## TiSnSe4O12 [P-1]
MACE-MPA-0 (machine-learned potential) results
formation energy: -1.45 eV/atom

## orthorhombic B4N3Sb [Amm2]
RPA@r²SCAN results
formation energy: -0.09 eV/atom

## rhombohedral Cl2GeY2 [R-3m]
r²SCAN+D3(BJ) results
formation energy: -1.96 eV/atom

## tetragonal AuCuIn6Pd8 [I4/mmm]
r2SCAN results
formation energy: -0.47 eV/atom

## rhombohedral Mg2Pd9Sc [R-3m]
MACE-MPA-0 (machine-learned potential) results
formation energy: -0.37 eV/atom

## tetragonal InN2Zn7 [P4/mmm]
SOGGA results
remark: doubtful: it includes the strain energy of another functional's geometry
formation energy: 0.24 eV/atom

## trigonal AsIn6P4Sb [P3m1]
rMS-RPBEl results
formation energy: -0.16 eV/atom

## Ag2F3 [P4/mmm]
SCAN results
remark: doubtful: it includes the strain energy of another functional's geometry
formation energy: -1.15 eV/atom

## triclinic Bi2CsO5Rb [P1]
r2SCAN results
remark: doubtful: it includes the strain energy of another functional's geometry
formation energy: -1.31 eV/atom

## trigonal AuNi2 [P-3m1]
PBEsol results
formation energy: 0.18 eV/atom

## Au6In2SnSb [P-6m2]
PBEsol results
formation energy: -0.02 eV/atom

## orthorhombic MnPd5 [Cmmm]
MACE-MPA-0 (machine-learned potential) results
formation energy: -0.18 eV/atom

## monoclinic Fe2OsP4Ru [Pm]
LAK results
remark: doubtful: it includes the strain energy of another functional's geometry
formation energy: -0.23 eV/atom

## monoclinic CrNi2Te4 [C2/m]
MACE-MPA-0 (machine-learned potential) results
formation energy: -0.21 eV/atom

## Nb2Mn3Rh [P63/mmc]
HSE06 results
formation energy: 0.71 eV/atom

## RbBrI6 [R-3m]
r2SCAN results
formation energy: -0.66 eV/atom

## tetragonal Fe5Ga7 [I4mm]
MACE-MPA-0 (machine-learned potential) results
formation energy: -0.07 eV/atom

## rhombohedral MgPb3S3Se [R3m]
PBEsol results
formation energy: -0.73 eV/atom

## TiRu4NiAl2 [R-3m]
SevenNet-l3i5 (machine-learned potential) results
formation energy: -0.51 eV/atom

## trigonal Ba2CaO9ScTi2 [P-3m1]
HSE06 results
formation energy: -3.07 eV/atom

## monoclinic Co2Fe3Ti2 [Cm]
r2SCAN results
remark: doubtful
formation energy: -0.12 eV/atom

## rhombohedral Li5NaO6 [R32]
r2SCAN results
formation energy: -1.45 eV/atom

## monoclinic Mo2S3Se3V [Cm]
BEEF-vdW results
remark: doubtful: it includes the strain energy of another functional's geometry
formation energy: -0.75 eV/atom

## rhombohedral Mg2O6SbSc [R3]
HSE06 results
formation energy: -2.65 eV/atom

## W2VSnS8 [P3m1]
rMS-RPBEl results
remark: doubtful: it includes the strain energy of another functional's geometry
formation energy: -0.36 eV/atom

## tetragonal Lu3N5O2Ta2 [I4/mmm]
MACE-MPA-0 (machine-learned potential) results
formation energy: -1.83 eV/atom

## monoclinic BaCs2Sn2Te4 [C2/m]
r2SCAN results
formation energy: -1.07 eV/atom

## cubic GeHf6Si [Pm-3]
PBEsol results
formation energy: -0.28 eV/atom

## Ta2Co2AlP [I-42d]
r2SCAN results
formation energy: -0.53 eV/atom

## monoclinic Cr2Pd3Pt5 [Pm], spins ferromagnetic
HSE06 results
remark: doubtful: the cell isn't fully relaxed
formation energy: -0.23 eV/atom

## tetragonal Ga2HfIr2Mg2Zr [P-4m2]
GAM results
formation energy: -0.43 eV/atom

## monoclinic Al2Ge2SeTe [P2/m]
r²SCAN+rVV10 results
formation energy: -0.45 eV/atom